Calculations on Sc2Ag2AlGa in Amm2 with rVV10 (remark: doubtful: it includes the strain energy of another functional's geometry) yield an energy of mixing from ScAgGa and ScAgAl in the P-6m2 structure of -0.076 meV/atom.